H2* on Cl-precovered Mo(321), 7.2 Cl nm⁻² (slab cell with a surface area of 1.11 nm²) was studied in RPBE//rev-vdW-DF2 (remark: a rough estimate, and no saddle), where its energy to press the molecule through the layer, relative to the gas equals 0.63 eV.
MoI4 on the Si-terminated tetragonal MoSi2(112) surface at an initial Cl coverage of 8.1 atoms/nm² (slab cell with a surface area of 1.24 nm²) was studied in RPBE//rev-vdW-DF2 (remark: the layer has a lower arrangement that the search missed; may include a further rebuilding of the surface; a rough estimate, and no saddle; the path's top lies elsewhere), where its energy to press the molecule through the layer, relative to the gas equals 2.80 eV.